First-principles data

LaMg4Al2 (Cmmm) by r²SCAN → formation energy -0.21 eV/atom
VMnCo2 (Fm-3m) by r²SCAN → formation energy -0.21 eV/atom
Ni8GaAs2 (C2/m) by r²SCAN → formation energy -0.20 eV/atom
LiSr2Pt4Si3 (P-4m2) by r²SCAN → formation energy -0.97 eV/atom
VS2 (R-3m) by r²SCAN+rVV10 → formation energy -1.03 eV/atom
LiBa2AlGe2 (Ibam) by r²SCAN → formation energy -0.63 eV/atom
Sc6CrRh5 (Immm) by r²SCAN → formation energy -0.88 eV/atom
Rb3LuF6 (C2/m) by r²SCAN → formation energy -3.54 eV/atom
ScPd2Ag (P4/mmm) by r²SCAN → formation energy -0.64 eV/atom
K3AsS4 (Pnma) by r²SCAN+rVV10 → formation energy -1.06 eV/atom
Fr2KRhF6 (Fm-3m) by r²SCAN → formation energy -2.63 eV/atom
Pr2RhNpO8 (P-1) by r²SCAN → formation energy -2.79 eV/atom
La3Ga8Al3 (Immm) by r²SCAN → formation energy -0.55 eV/atom
CaCeCuSe3 (Cmcm) by r²SCAN+rVV10 → formation energy -1.72 eV/atom
Ca2NiPd2 (Immm) by r²SCAN → formation energy -0.50 eV/atom
CaCoSi2 (R-3m) by r²SCAN → formation energy -0.49 eV/atom
TlNp2F8 (C2/m) by r²SCAN+U → formation energy -3.68 eV/atom
TlAgBaI4 (P21/m) by r²SCAN+rVV10 → formation energy -1.15 eV/atom
YRh2In (Fm-3m) by r²SCAN → formation energy -0.81 eV/atom
La8NSe4S3 (R-3m) by r²SCAN+rVV10 → formation energy -2.24 eV/atom
Li2Ni3Ge2 (R-3m) by r²SCAN → formation energy -0.35 eV/atom
La2CuMnO6 (C2/m) by r²SCAN+U → formation energy -2.71 eV/atom
Na5NiO2(CO3) (Pmm2) by r²SCAN+U → formation energy -1.55 eV/atom
Sn3GeS6 (P21/m) by r²SCAN+rVV10 → formation energy -0.40 eV/atom
V4SnGeN2 (P-6m2) by r²SCAN → formation energy -0.74 eV/atom
Mn5Rh6Ge (Immm) by r²SCAN → formation energy -0.51 eV/atom
ScHfRu2 (P4/mmm) by r²SCAN → formation energy -0.76 eV/atom
Ca5AgGa2 (I4/mcm) by r²SCAN → formation energy -0.36 eV/atom
KTl2PaF8 (I-4m2) by r²SCAN → formation energy -3.25 eV/atom
C24H24FeN6O2Se2 (P-1) by r²SCAN+rVV10 → formation energy -0.07 eV/atom
Rb2PbPu3O12 (R-3m) by r²SCAN → formation energy -2.30 eV/atom
PtBi2 (P31m) by r²SCAN+rVV10 → formation energy -0.22 eV/atom